SnGe2O6 (space group C2)
functional: DFT (PBE)
conduction-band effective mass: 0.40 m₀

SnGeSTe (space group R3m)
functional: rev-vdW-DF2
conduction-band effective mass: 0.28 m₀

barium hexafluorostannate (space group R-3)
functional: DFT (PBEsol)
conduction-band effective mass: 0.79 m₀

chalcopyrite zinc silicon diarsenide, -3% biaxial strain in the (100) plane, other dimensions held
functional: DFT (PBEsol)
conduction-band effective mass: 0.33 m₀

h-boron nitride (space group P63/mmc), +1.6% uniaxial strain along [11-20]
functional: rev-vdW-DF2
conduction-band effective mass: 0.52 m₀

NaAg2Br2I (space group P3m1)
functional: DFT (PBE)
conduction-band effective mass: 0.23 m₀

In4GaAlN6 (space group P3m1)
functional: DFT-LDA
conduction-band effective mass: 0.06 m₀

zinc-blende GaP (space group F-43m)
functional: PW91
remark: doubtful
conduction-band effective mass: 0.10 m₀
expt.: electron mass = 0.35 m_e (298 K)

Zn8S5Se3 (space group P3m1)
functional: PBE+D3(BJ)
conduction-band effective mass: 0.15 m₀

YInAlN3 (space group P3m1)
functional: AM05
conduction-band effective mass: 0.43 m₀

AgTlSe (space group Pnma)
functional: r2SCAN meta-GGA
remark: doubtful
conduction-band effective mass: 0.24 m₀

PbCdS2 (space group P3m1)
functional: DFT (PBE)
conduction-band effective mass: 0.42 m₀

ZrTi3O8 (space group C222), +2.4% shear strain between [100] and [010]
functional: GFN1-xTB (tight binding)
remark: doubtful: the cells may differ in a second way, such as a distortion that only some of them made, so their differences needn't come from the stated change
conduction-band effective mass: 1.57 m₀

InGaTe2, two-dimensional (2D) nanosheet
functional: rSCAN
conduction-band effective mass: 0.30 m₀

CsLiPb2Cl6 (space group P4/mmm)
functional: LAK
conduction-band effective mass: 0.66 m₀

Ga2AlPAs2 (space group Imm2), +0.5% biaxial strain in the (001) plane
functional: RPBE
conduction-band effective mass: 0.07 m₀

Hf3ZrO8 (space group Pmm2)
functional: WC
remark: doubtful: the result may have an error that comes from the set-up or the analysis
conduction-band effective mass: 0.96 m₀

La2YAlO6 (space group P-6m2), on the lattice of La2ScAlO6
functional: r2SCAN meta-GGA
conduction-band effective mass: 0.77 m₀

HfZr3S8 (space group P-4m2)
functional: DFT (PBE)
conduction-band effective mass: 0.20 m₀

Sr2HfZrO6 (space group Fm-3m)
functional: SCAN
conduction-band effective mass: 0.50 m₀

CsAu3O2 (space group P-3m1)
functional: DFT (PBEsol)
conduction-band effective mass: 1.42 m₀

Ge2SeTe (space group Cm), -2% biaxial strain in the (010) plane
functional: r2SCAN meta-GGA
conduction-band effective mass: 0.24 m₀

CuCsClI (space group P4/mmm)
functional: LDA+U
conduction-band effective mass: 0.29 m₀

BiGaS2Te (space group Imm2)
functional: DFT (PBEsol)
conduction-band effective mass: 0.72 m₀

ScAl3O6 (space group R32), R32 order with 50% unlike pairs
functional: DFT (PBEsol)
conduction-band effective mass: 2.31 m₀

ScGaN2 (space group P3m1), +3% biaxial strain in the (11-20) plane
functional: DFT-LDA
conduction-band effective mass: 0.22 m₀

Na6CdCl8 (space group Fm-3m)
functional: PBE+D3
conduction-band effective mass: 0.54 m₀

La2BiAlO6 (space group R-3)
functional: WC
conduction-band effective mass: 0.87 m₀

ilmenite cadmium metastannate (space group R-3), on the lattice of CaSnO3
functional: DFT (PBEsol)
conduction-band effective mass: 0.16 m₀

LiCuHgI4 (space group P222)
functional: mBJ
conduction-band effective mass: 0.37 m₀

W3MoS8 (space group Imm2)
functional: r2SCAN meta-GGA
remark: doubtful
conduction-band effective mass: 0.55 m₀

In2Ga2AlN5 (space group C2221)
functional: DFT (PBE)
conduction-band effective mass: 0.10 m₀